Relaxed structures from a DFT study of a Ge vacancy near the interface of SiO2 on relaxed Si0.25Ge0.75(001)

They can include metastable forms and reference structures, such as a clean host or a free molecule. Learned potentials proposed many of the starting structures, and made any amorphous part.

A periodic cell (Ge69H4O72Si66, charge -1, net moment 1 μB), relaxed in r2SCAN:
211
Lattice="11.2212 0 0 0 11.2212 0 0.0683 0.5976 30.4881" pbc="T T T"
O 10.537 5.588 0.13
O 11.105 0.34 0.362
Ge 1.634 7.453 0.538
O 5.348 9.309 0.478
O 3.536 11.128 0.479
Ge 6.616 1.204 0.55
Si 4.768 4.841 0.744
Si 0.94 1.507 0.83
Si 6.658 6.397 0.76
Si 10.046 10.402 0.848
Si 9.608 4.517 0.933
Si 5.858 8.391 1.747
Si 2.721 0.398 1.856
Ge 2.874 5.831 1.904
Ge 5.604 2.959 1.993
Ge 0.052 8.679 2.01
Ge 8.31 0.221 2.057
Ge 11.022 3.053 2.136
Ge 8.282 5.773 2.368
Ge 4.268 7.287 3.307
Ge 7.014 9.852 3.35
Ge 4.101 1.621 3.403
Ge 1.418 4.424 3.369
Ge 1.531 10.067 3.368
Ge 9.822 7.308 3.486
Ge 9.678 1.621 3.558
Ge 6.986 4.203 3.629
Ge 5.57 0.118 4.732
Ge 11.198 0.162 4.83
Si 2.722 3.014 4.846
Ge 5.536 5.762 4.81
Ge 11.216 5.793 4.821
Si 2.88 8.649 4.767
Si 8.447 8.688 4.887
Si 8.405 2.953 5.045
Ge 1.443 7.246 6.141
Ge 7.019 7.212 6.143
Si 4.135 4.378 6.182
Si 4.192 10.004 6.172
Ge 7.028 1.446 6.27
Ge 1.263 1.648 6.302
Si 9.853 4.372 6.269
Si 9.773 10.086 6.299
Ge 5.572 2.96 7.524
Ge 8.436 5.808 7.548
Ge 2.801 0.189 7.565
Ge 2.796 5.786 7.572
Ge 5.607 8.624 7.551
Ge 11.213 8.628 7.567
Ge 8.589 0.377 7.891
Ge 10.946 2.927 7.911
Ge 7.122 4.271 8.913
Ge 7.084 9.975 8.94
Ge 4.211 1.58 9.011
Ge 1.416 4.347 8.97
Ge 4.239 7.177 8.956
Ge 9.831 7.193 9.006
Ge 1.43 9.985 9.004
Si 8.76 2.796 10.014
Ge 5.663 5.705 10.35
Ge 11.172 0.208 10.365
Si 2.842 3 10.376
Ge 0.032 5.748 10.388
Si 2.876 8.577 10.392
Si 8.427 8.593 10.367
Ge 5.667 11.358 10.372
Ge 7.241 1.592 11.604
Si 9.863 4.238 11.643
Si 4.25 4.336 11.731
Ge 1.481 7.148 11.748
Ge 7.062 7.151 11.735
Si 9.832 9.943 11.709
Si 4.271 9.954 11.733
Ge 1.469 1.584 11.754
Ge 5.757 3.014 13.052
Ge 8.467 5.652 13.056
Ge 11.209 8.528 13.068
Ge 2.929 11.365 13.12
Ge 8.512 11.353 13.131
Ge 0.048 2.993 13.17
Ge 2.867 5.693 13.177
Ge 5.618 8.546 13.159
Ge 1.415 9.943 14.398
Ge 4.413 1.582 14.505
Ge 9.866 7.034 14.504
Ge 7.123 9.901 14.536
Ge 9.871 1.583 14.591
Ge 7.042 4.426 14.625
Ge 4.17 7.168 14.606
Ge 1.48 4.316 14.689
Si 8.544 8.493 15.886
Si 2.693 8.575 15.893
Ge 0.111 11.338 15.93
Si 2.942 2.848 15.984
Si 8.461 2.995 15.952
Ge 5.798 11.343 15.963
Ge 0.056 5.791 16.109
Ge 5.607 5.894 16.095
Ge 3.807 10.352 16.995
Si 2.083 0.842 17.086
Si 10.341 9.493 17.076
Si 0.864 7.817 17.233
Si 7.248 1.534 17.311
Si 4.301 4.278 17.341
Si 7.093 7.368 17.396
Ge 9.929 4.184 17.464
H 10.938 3.141 17.97
O 8.45 0.892 18.272
O 7.763 6.259 18.376
O 6.522 8.526 18.44
Si 5.585 2.658 18.512
O 3.334 5.067 18.466
H 4.006 10.006 18.468
O 9.913 9.916 18.623
O 1.904 0.798 18.753
O 1.049 7.699 18.891
O 4.41 1.596 18.97
Si 8.909 5.483 19.207
Si 9.038 11.064 19.352
O 0.927 5.213 19.636
Si 2.965 1.581 19.693
Si 2.419 4.619 19.727
O 2.313 3.037 19.824
O 9.971 6.594 19.757
O 6.251 3.183 19.899
Si 6.682 9.142 19.93
Si 0.351 6.695 19.951
O 7.738 10.359 20.026
O 9.996 0.6 20.447
O 8.182 4.827 20.517
O 5.238 9.679 20.474
Si 6.729 4.272 20.971
O 5.61 5.441 21.023
O 7.168 7.993 20.989
O 3.017 5.117 21.134
O 3.207 1.001 21.17
O 3.981 7.512 21.273
O 0.682 7.144 21.467
Si 4.246 5.974 21.692
Si 4.444 8.994 21.72
Si 10.58 11.471 21.927
O 3.157 9.838 22.19
O 10.063 9.963 22.166
O 0.969 11.451 22.173
O 6.835 3.512 22.383
Si 2.58 11.351 22.363
Si 6.954 7.984 22.598
O 5.563 8.789 22.905
O 9.935 1.26 23.011
Si 0.526 6.905 23.053
O 6.897 6.474 23.161
O 4.237 5.809 23.303
O 11.037 5.495 23.393
O 8.172 8.657 23.369
Si 9.684 9.146 23.493
O 10.787 8.012 23.712
O 3.109 0.654 23.803
O 1.957 6.995 23.782
Si 6.576 3.063 23.906
O 5.205 2.234 24.074
O 7.737 2.023 24.323
Si 9.348 1.968 24.34
O 9.881 3.469 24.378
Si 3.231 6.303 24.477
Si 10.152 5.013 24.659
Si 7.18 5.933 24.667
O 6.579 4.427 24.805
O 8.782 5.855 24.833
O 9.674 10.07 24.782
Si 4.083 1.389 24.877
O 2.811 5.024 25.354
O 3.953 7.398 25.416
O 9.809 1.222 25.702
O 3.183 2.449 25.69
O 6.536 7.002 25.716
O 10.976 5.184 26.031
Si 10.222 10.912 26.006
O 4.75 11.59 25.962
O 0.614 10.787 26.122
Si 3.216 3.883 26.416
Si 5.191 7.602 26.441
O 5.212 9.168 26.878
O 4.652 4.185 27.087
Si 4.499 10.594 27.237
O 9.572 10.31 27.36
O 2.89 10.439 27.381
Si 1.413 11.043 27.516
O 2.173 3.859 27.624
Si 10.722 5.108 27.621
O 1.319 1.399 27.812
O 4.988 6.713 27.777
O 9.215 5.607 27.966
O 10.93 3.578 28.16
Si 5.228 5.17 28.231
O 6.794 4.781 28.342
O 0.57 6.117 28.313
Si 1.165 2.885 28.404
Si 10.281 9.774 28.715
O 0.62 10.253 28.686
O 5.011 11.179 28.677
O 10.324 8.175 28.884
Si 8.056 5.456 29.088
Si 0.159 7.108 29.541
O 4.509 4.984 29.665
H 7.338 2.374 29.784
O 7.508 6.852 29.755
O 9.468 10.416 29.946
O 1.546 2.854 29.963
O 8.648 4.501 30.273
Si 5.064 11.356 30.323
H 2.706 9.066 30.479

A periodic cell (Ge69H4O72Si66, charge -1, net moment 1 μB), relaxed in r2SCAN:
211
Lattice="11.2212 0 0 0 11.2212 0 0.0683 0.5976 30.4881" pbc="T T T"
O 10.547 5.534 0.128
O 11.161 0.271 0.371
O 3.597 11.077 0.442
Ge 6.685 1.125 0.524
Ge 1.67 7.378 0.514
O 5.393 9.231 0.451
Si 0.987 1.445 0.84
Si 4.801 4.767 0.75
Si 6.696 6.307 0.796
Si 10.088 10.337 0.837
Si 9.643 4.433 0.921
Si 5.898 8.325 1.736
Si 2.787 0.319 1.83
Ge 2.906 5.764 1.894
Ge 5.668 2.87 1.969
Ge 0.081 8.594 1.978
Ge 8.353 0.147 2.055
Ge 11.058 2.987 2.145
Ge 8.308 5.624 2.406
Ge 4.312 7.209 3.295
Ge 7.041 9.783 3.34
Ge 1.592 9.975 3.3
Ge 4.183 1.544 3.377
Ge 1.459 4.367 3.362
Ge 9.851 7.209 3.444
Ge 9.711 1.548 3.559
Ge 7.009 4.046 3.7
Ge 0.068 0.099 4.75
Si 2.905 8.573 4.736
Si 2.831 2.962 4.785
Ge 0.013 5.73 4.812
Ge 5.585 5.698 4.82
Si 8.482 8.592 4.842
Ge 5.611 11.252 4.762
Si 8.433 2.748 5.16
Ge 1.471 7.188 6.117
Si 9.863 9.991 6.143
Ge 1.408 1.596 6.164
Si 4.19 4.315 6.188
Si 9.851 4.314 6.241
Ge 7.045 7.169 6.159
Si 4.195 9.92 6.154
Ge 7.064 1.182 6.498
Ge 2.838 0.152 7.538
Ge 0.023 8.615 7.549
Ge 5.616 2.904 7.6
Ge 2.834 5.756 7.581
Ge 8.446 5.751 7.567
Ge 5.646 8.635 7.561
Ge 11.19 2.917 7.654
Ge 7.119 10.314 8.642
Ge 9.596 1.37 8.744
Ge 4.147 1.607 9.033
Ge 7.056 4.33 9.001
Ge 1.398 4.374 8.982
Ge 4.225 7.219 8.96
Ge 9.8 7.237 8.963
Ge 1.427 10.004 9.002
Si 8.416 8.788 10.194
Ge 11.178 0.247 10.323
Si 8.529 2.936 10.303
Ge 5.648 11.405 10.334
Si 2.804 3.048 10.399
Ge 5.611 5.786 10.358
Ge 11.184 5.779 10.377
Si 2.848 8.611 10.369
Ge 7.035 7.312 11.642
Ge 7.078 1.647 11.728
Si 4.204 4.406 11.747
Si 9.789 4.351 11.729
Ge 1.43 7.188 11.726
Si 4.24 10 11.709
Si 9.799 10.025 11.663
Ge 1.421 1.64 11.757
Ge 11.151 8.587 13.034
Ge 5.652 3.084 13.123
Ge 8.409 5.81 13.053
Ge 5.583 8.614 13.141
Ge 2.896 11.428 13.1
Ge 8.465 11.403 13.129
Ge 11.219 3.049 13.183
Ge 2.81 5.751 13.177
Ge 1.375 9.995 14.368
Ge 4.331 1.643 14.544
Ge 9.817 7.133 14.511
Ge 7.079 9.957 14.54
Ge 9.821 1.633 14.591
Ge 6.989 4.524 14.616
Ge 4.132 7.225 14.595
Ge 1.431 4.372 14.696
Si 8.408 3.062 15.936
Si 2.643 8.628 15.876
Si 8.495 8.565 15.905
Ge 0.069 11.383 15.915
Si 2.871 2.904 16.018
Ge 5.751 11.399 15.965
Ge 11.224 5.856 16.095
Ge 5.555 5.954 16.108
Ge 3.758 10.399 16.991
Si 2.028 0.888 17.094
Si 10.302 9.547 17.079
Si 0.82 7.864 17.233
Si 7.212 1.584 17.307
Ge 9.886 4.239 17.442
Si 4.262 4.324 17.354
Si 7.052 7.416 17.403
H 10.907 3.199 17.929
O 8.413 0.95 18.278
O 7.732 6.312 18.383
O 6.479 8.57 18.448
Si 5.542 2.689 18.509
O 3.313 5.1 18.502
H 3.951 10.034 18.462
O 9.889 9.978 18.625
O 1.852 0.827 18.762
O 4.364 1.622 18.949
O 1.011 7.724 18.89
Si 8.875 5.518 19.201
Si 9.002 11.115 19.354
O 0.899 5.231 19.637
Si 2.93 1.598 19.694
Si 2.39 4.638 19.75
O 2.286 3.056 19.85
O 9.942 6.614 19.774
O 6.2 3.187 19.91
Si 6.652 9.179 19.938
Si 0.325 6.714 19.952
O 7.704 10.401 20.025
O 9.96 0.634 20.461
O 8.147 4.837 20.496
O 5.21 9.706 20.494
Si 6.704 4.274 20.971
O 5.584 5.44 21.041
O 7.149 8.026 20.989
O 3.193 0.997 21.16
O 2.981 5.133 21.163
O 3.965 7.519 21.274
O 0.676 7.147 21.47
Si 4.223 5.983 21.704
Si 4.422 9 21.73
Si 10.562 11.473 21.926
O 10.068 9.953 22.147
O 3.129 9.837 22.199
O 0.953 11.468 22.168
O 6.845 3.505 22.377
Si 2.562 11.355 22.358
Si 6.94 7.999 22.598
O 5.539 8.785 22.916
O 9.914 1.237 23.029
O 6.909 6.483 23.149
Si 0.514 6.891 23.052
O 4.229 5.824 23.317
O 11.034 5.472 23.384
O 8.152 8.69 23.367
Si 9.677 9.143 23.476
O 10.754 7.986 23.7
O 3.099 0.658 23.797
O 1.936 6.983 23.803
Si 6.572 3.055 23.897
O 5.194 2.236 24.06
O 7.721 2.009 24.335
Si 9.332 1.949 24.355
O 9.865 3.45 24.378
Si 3.212 6.284 24.494
Si 10.149 4.993 24.651
Si 7.183 5.925 24.651
O 6.577 4.423 24.788
O 8.785 5.843 24.829
O 9.7 10.071 24.762
Si 4.088 1.375 24.867
O 2.799 4.986 25.348
O 3.932 7.359 25.458
O 9.797 1.205 25.718
O 3.197 2.42 25.709
O 6.532 6.984 25.703
O 4.77 11.565 25.935
O 10.982 5.153 26.02
Si 10.237 10.897 26
O 0.631 10.791 26.112
Si 3.227 3.861 26.419
Si 5.197 7.572 26.447
O 5.23 9.142 26.859
O 4.668 4.183 27.071
Si 4.524 10.569 27.212
O 9.598 10.258 27.343
O 2.916 10.42 27.363
Si 1.437 11.017 27.507
O 2.203 3.831 27.644
Si 10.738 5.063 27.609
O 1.348 1.365 27.834
O 5.03 6.694 27.798
O 9.233 5.56 27.963
O 10.953 3.535 28.148
Si 5.256 5.141 28.231
O 6.817 4.733 28.342
O 0.585 6.07 28.305
Si 1.189 2.854 28.415
Si 10.31 9.727 28.7
O 0.65 10.2 28.662
O 5.058 11.135 28.651
O 10.346 8.131 28.888
Si 8.086 5.388 29.093
Si 0.174 7.052 29.537
O 4.541 4.934 29.665
H 7.416 2.286 29.759
O 7.553 6.77 29.795
O 9.502 10.385 29.925
O 1.558 2.827 29.978
O 8.693 4.413 30.255
Si 5.124 11.286 30.297
H 2.735 8.997 30.454

A periodic cell (Ge69H4O72Si66, charge -1, net moment 1 μB), relaxed in r2SCAN:
211
Lattice="11.2212 0 0 0 11.2212 0 0.0683 0.5976 30.4881" pbc="T T T"
O 10.614 5.551 0.105
O 11.171 0.304 0.371
O 3.599 11.119 0.447
Ge 6.7 1.174 0.515
Ge 1.701 7.44 0.518
O 5.406 9.293 0.459
Si 4.838 4.821 0.739
Si 0.995 1.485 0.829
Si 6.721 6.383 0.754
Si 9.673 4.487 0.902
Si 10.107 10.37 0.854
Si 5.913 8.378 1.734
Si 2.794 0.382 1.832
Ge 2.938 5.818 1.889
Ge 5.714 2.937 1.961
Ge 0.123 8.646 2.016
Ge 8.369 0.192 2.054
Ge 11.079 3.035 2.13
Ge 8.36 5.748 2.342
Ge 4.202 1.607 3.347
Ge 4.326 7.273 3.3
Ge 7.079 9.819 3.342
Ge 1.49 4.412 3.35
Ge 1.605 10.059 3.354
Ge 9.737 1.594 3.542
Ge 9.895 7.246 3.483
Ge 7.077 4.201 3.631
Ge 5.615 0.095 4.706
Ge 0.079 0.202 4.832
Si 2.85 3.011 4.779
Ge 5.603 5.751 4.814
Si 2.926 8.625 4.763
Ge 0.062 5.724 4.864
Si 8.516 8.623 4.86
Si 8.501 2.923 5.058
Ge 1.506 7.215 6.15
Si 4.232 9.996 6.15
Ge 7.023 1.472 6.219
Si 4.186 4.389 6.181
Ge 7.109 7.157 6.157
Si 9.862 10.022 6.206
Ge 1.342 1.821 6.255
Si 9.986 4.239 6.349
Ge 2.81 0.225 7.543
Ge 5.598 2.97 7.545
Ge 2.79 5.726 7.612
Ge 8.519 5.712 7.622
Ge 0.039 8.604 7.555
Ge 5.64 8.6 7.563
Ge 8.524 0.192 7.66
Ge 10.012 1.887 8.701
Ge 1.231 4.135 8.697
Ge 4.201 1.599 9.007
Ge 7.046 4.329 9.006
Ge 4.2 7.204 8.955
Ge 9.85 7.204 9.013
Ge 1.434 10.02 8.988
Ge 7.065 9.978 8.977
Ge 11.181 0.271 10.291
Si 8.499 2.92 10.321
Si 2.773 3.034 10.301
Ge 11.241 5.654 10.3
Ge 5.59 5.772 10.362
Si 2.838 8.603 10.369
Si 8.43 8.605 10.379
Ge 5.637 11.383 10.391
Ge 1.444 1.628 11.729
Si 9.799 4.326 11.722
Si 4.166 4.373 11.708
Ge 1.428 7.13 11.686
Ge 7.023 7.193 11.746
Si 4.224 9.975 11.732
Si 9.808 10.02 11.671
Ge 7.08 1.618 11.758
Ge 11.166 8.557 13.009
Ge 5.625 3.065 13.109
Ge 8.42 5.729 13.108
Ge 2.882 11.404 13.111
Ge 8.474 11.377 13.15
Ge 11.228 3.018 13.17
Ge 2.808 5.725 13.165
Ge 5.578 8.583 13.166
Ge 1.377 9.955 14.37
Ge 4.32 1.624 14.545
Ge 9.824 7.113 14.506
Ge 9.837 1.61 14.597
Ge 6.981 4.466 14.64
Ge 4.125 7.191 14.602
Ge 7.08 9.934 14.552
Ge 1.431 4.349 14.689
Si 8.415 3.025 15.948
Si 8.501 8.538 15.907
Si 2.65 8.601 15.884
Ge 0.075 11.349 15.916
Si 2.865 2.885 16.022
Ge 5.747 11.382 15.966
Ge 11.231 5.837 16.092
Ge 5.556 5.928 16.113
Ge 3.761 10.376 16.996
Si 2.031 0.865 17.098
Si 10.305 9.521 17.086
Si 0.826 7.842 17.233
Si 7.213 1.562 17.316
Ge 9.889 4.225 17.444
Si 4.258 4.304 17.358
Si 7.053 7.397 17.405
H 10.908 3.187 17.943
O 8.415 0.921 18.281
O 7.727 6.292 18.387
O 6.491 8.56 18.448
Si 5.545 2.676 18.516
O 3.308 5.085 18.501
H 3.958 10.015 18.467
O 9.892 9.954 18.632
O 1.857 0.81 18.766
O 1.023 7.709 18.889
O 4.367 1.61 18.959
Si 8.88 5.507 19.2
Si 9.01 11.095 19.361
Si 2.93 1.587 19.698
O 0.898 5.222 19.653
Si 2.389 4.627 19.754
O 9.945 6.61 19.763
O 2.283 3.045 19.851
O 6.206 3.183 19.912
Si 6.66 9.168 19.939
Si 0.326 6.708 19.953
O 7.713 10.387 20.037
O 9.972 0.622 20.46
O 8.158 4.828 20.498
O 5.217 9.698 20.492
Si 6.711 4.274 20.97
O 5.592 5.443 21.032
O 7.156 8.015 20.99
O 3.191 0.993 21.165
O 2.991 5.124 21.162
O 3.965 7.518 21.265
O 0.668 7.159 21.467
Si 4.229 5.983 21.697
Si 4.426 8.996 21.728
Si 10.565 11.474 21.931
O 3.137 9.834 22.204
O 10.059 9.96 22.162
O 0.955 11.458 22.18
O 6.85 3.512 22.379
Si 2.566 11.351 22.366
Si 6.947 7.992 22.598
O 5.544 8.777 22.913
O 9.919 1.249 23.025
O 6.918 6.476 23.147
Si 0.514 6.902 23.05
O 4.239 5.835 23.309
O 11.027 5.486 23.374
O 8.153 8.683 23.375
Si 9.675 9.147 23.491
O 10.764 7.999 23.71
O 3.104 0.659 23.802
O 1.941 6.987 23.791
Si 6.577 3.064 23.899
O 5.201 2.24 24.052
O 7.73 2.023 24.339
Si 9.341 1.961 24.354
O 9.882 3.46 24.382
Si 3.224 6.305 24.483
Si 10.155 5.006 24.65
Si 7.186 5.931 24.654
O 6.576 4.43 24.793
O 8.787 5.846 24.84
O 9.689 10.07 24.78
Si 4.094 1.388 24.865
O 2.825 5.012 25.351
O 3.938 7.396 25.434
O 9.806 1.216 25.715
O 3.207 2.441 25.7
O 6.534 7.001 25.696
O 4.78 11.586 25.937
O 11.003 5.18 26.008
Si 10.237 10.908 26.007
O 0.631 10.793 26.113
Si 3.245 3.88 26.416
Si 5.197 7.598 26.434
O 5.23 9.165 26.861
O 4.686 4.189 27.076
Si 4.529 10.596 27.216
O 9.601 10.292 27.363
O 2.921 10.457 27.368
Si 1.438 11.047 27.503
O 2.215 3.857 27.634
Si 10.764 5.114 27.6
O 1.332 1.4 27.805
O 5.017 6.713 27.777
O 9.26 5.618 27.949
O 10.967 3.589 28.154
Si 5.27 5.168 28.219
O 6.839 4.785 28.319
O 0.621 6.126 28.276
Si 1.196 2.886 28.402
Si 10.322 9.76 28.713
O 0.659 10.242 28.672
O 5.063 11.169 28.652
O 10.369 8.163 28.891
Si 8.103 5.453 29.068
Si 0.219 7.096 29.524
O 4.568 4.97 29.66
O 7.56 6.845 29.745
H 7.451 2.315 29.751
O 1.579 2.843 29.96
O 9.518 10.399 29.951
O 8.7 4.488 30.244
Si 5.127 11.339 30.298
H 2.763 9.061 30.456

A periodic cell (Ge69H4O72Si66), relaxed in r2SCAN:
211
Lattice="11.2212 0 0 0 11.2212 0 0.0683 0.5976 30.4881" pbc="T T T"
O 10.549 5.565 0.153
O 11.15 0.293 0.383
Ge 6.674 1.143 0.516
Ge 1.66 7.404 0.512
O 5.387 9.258 0.473
O 3.583 11.087 0.459
Si 4.792 4.79 0.749
Si 0.976 1.473 0.834
Si 6.688 6.331 0.801
Si 10.074 10.359 0.833
Si 9.637 4.472 0.939
Si 5.89 8.345 1.748
Si 2.775 0.35 1.835
Ge 2.894 5.788 1.89
Ge 5.671 2.894 1.96
Ge 0.067 8.622 1.979
Ge 8.339 0.167 2.052
Ge 11.046 3.008 2.149
Ge 8.3 5.673 2.428
Ge 4.296 7.229 3.293
Ge 7.039 9.807 3.349
Ge 1.569 9.993 3.309
Ge 4.189 1.57 3.369
Ge 1.45 4.388 3.352
Ge 9.851 7.259 3.471
Ge 9.693 1.568 3.556
Ge 7.005 4.072 3.695
Si 2.888 8.591 4.736
Ge 0.051 0.138 4.767
Si 2.833 2.986 4.769
Ge 5.575 5.718 4.813
Ge 11.225 5.749 4.813
Ge 5.595 11.265 4.762
Si 8.457 8.646 4.895
Si 8.418 2.766 5.157
Ge 1.467 7.196 6.113
Ge 1.435 1.613 6.152
Si 4.181 4.333 6.175
Si 9.847 4.325 6.232
Ge 7.039 7.167 6.164
Si 4.184 9.927 6.152
Si 9.904 10.005 6.202
Ge 7.043 1.198 6.483
Ge 2.838 0.154 7.54
Ge 5.611 8.609 7.549
Ge 5.596 2.918 7.588
Ge 11.234 2.955 7.619
Ge 2.83 5.763 7.582
Ge 8.447 5.752 7.567
Ge 0.038 8.605 7.593
Ge 7.077 10.249 8.63
Ge 9.722 1.37 8.704
Ge 4.156 1.6 9.027
Ge 7.057 4.315 8.98
Ge 1.417 4.379 8.994
Ge 4.226 7.193 8.972
Ge 9.801 7.22 8.977
Ge 1.463 9.987 9.018
Si 8.413 8.771 10.196
Ge 11.206 0.215 10.335
Si 8.512 2.884 10.261
Ge 5.645 11.389 10.33
Si 2.816 3.034 10.4
Ge 5.625 5.763 10.359
Ge 11.189 5.762 10.385
Si 2.862 8.584 10.384
Ge 7.041 7.287 11.645
Ge 7.088 1.611 11.719
Si 9.799 4.303 11.702
Si 4.216 4.388 11.749
Ge 1.437 7.167 11.734
Si 4.251 9.974 11.714
Si 9.8 10.006 11.662
Ge 1.44 1.629 11.762
Ge 8.419 5.771 13.037
Ge 11.154 8.568 13.034
Ge 5.666 3.062 13.116
Ge 5.595 8.592 13.146
Ge 2.907 11.407 13.101
Ge 8.476 11.382 13.133
Ge 11.224 3.026 13.182
Ge 2.819 5.73 13.181
Ge 1.379 9.976 14.368
Ge 4.346 1.621 14.54
Ge 9.826 7.1 14.502
Ge 7.09 9.936 14.542
Ge 9.829 1.614 14.595
Ge 6.999 4.502 14.615
Ge 4.141 7.205 14.596
Ge 1.439 4.351 14.696
Si 8.42 3.046 15.937
Si 8.505 8.536 15.896
Si 2.651 8.609 15.872
Ge 0.079 11.364 15.915
Si 2.884 2.882 16.011
Ge 5.759 11.378 15.965
Ge 11.231 5.833 16.096
Ge 5.564 5.933 16.105
Ge 3.767 10.378 16.99
Si 2.039 0.869 17.094
Si 10.307 9.527 17.074
Si 0.829 7.847 17.229
Si 7.218 1.57 17.306
Si 4.268 4.307 17.352
Si 7.059 7.398 17.402
Ge 9.894 4.221 17.45
H 10.917 3.176 17.924
O 8.424 0.93 18.262
O 7.737 6.286 18.371
O 6.489 8.555 18.439
Si 5.55 2.676 18.515
O 3.311 5.093 18.481
H 3.963 10.01 18.457
O 9.89 9.96 18.615
O 1.865 0.811 18.758
O 4.373 1.608 18.949
O 1.018 7.713 18.882
Si 8.879 5.507 19.205
Si 9.008 11.101 19.349
O 0.901 5.224 19.626
Si 2.937 1.59 19.694
Si 2.393 4.633 19.737
O 2.291 3.05 19.822
O 9.947 6.61 19.757
O 6.218 3.182 19.904
Si 0.329 6.706 19.949
Si 6.655 9.168 19.933
O 7.706 10.391 20.012
O 9.967 0.625 20.449
O 8.154 4.833 20.5
O 5.211 9.695 20.479
Si 6.707 4.271 20.973
O 5.586 5.437 21.028
O 7.152 8.017 20.984
O 2.988 5.126 21.147
O 3.193 1.003 21.163
O 3.965 7.515 21.266
O 0.675 7.14 21.464
Si 4.225 5.979 21.696
Si 4.421 8.997 21.722
Si 10.562 11.476 21.923
O 10.06 9.959 22.146
O 3.13 9.838 22.187
O 0.952 11.467 22.165
O 6.838 3.506 22.379
Si 2.561 11.354 22.358
Si 6.94 7.996 22.594
O 5.541 8.787 22.905
O 9.913 1.248 23.017
O 6.902 6.481 23.148
Si 0.514 6.894 23.05
O 4.227 5.819 23.307
O 11.032 5.479 23.388
O 8.153 8.683 23.363
Si 9.675 9.145 23.475
O 10.76 7.994 23.695
O 3.099 0.653 23.798
O 1.939 6.985 23.796
Si 6.568 3.057 23.901
O 5.192 2.236 24.066
O 7.722 2.015 24.334
Si 9.333 1.956 24.348
O 9.869 3.456 24.383
Si 3.215 6.288 24.485
Si 10.145 5 24.654
Si 7.179 5.928 24.651
O 6.571 4.425 24.792
O 8.78 5.847 24.831
O 9.693 10.07 24.763
Si 4.082 1.376 24.869
O 2.807 4.994 25.349
O 3.934 7.368 25.445
O 9.8 1.21 25.71
O 3.189 2.422 25.71
O 6.531 6.988 25.705
O 4.76 11.569 25.943
O 10.972 5.168 26.028
Si 10.231 10.902 25.995
O 0.625 10.791 26.119
Si 3.223 3.864 26.417
Si 5.193 7.579 26.441
O 5.221 9.146 26.868
O 4.661 4.176 27.086
Si 4.513 10.572 27.215
O 9.587 10.273 27.344
O 2.907 10.425 27.38
Si 1.427 11.023 27.512
O 2.19 3.842 27.637
Si 10.728 5.075 27.615
O 1.337 1.372 27.843
O 5.019 6.698 27.792
O 9.226 5.574 27.984
O 10.942 3.548 28.158
Si 5.243 5.151 28.233
O 0.573 6.081 28.319
Si 1.18 2.866 28.409
O 6.805 4.747 28.369
Si 10.296 9.744 28.698
O 0.637 10.213 28.674
O 5.045 11.14 28.66
O 10.328 8.148 28.9
Si 8.075 5.41 29.106
Si 0.16 7.071 29.538
O 4.525 4.958 29.672
H 7.423 2.299 29.761
O 7.546 6.798 29.808
O 9.489 10.403 29.928
O 1.552 2.846 29.977
O 8.676 4.451 30.29
Si 5.107 11.301 30.299
H 2.727 9.031 30.474
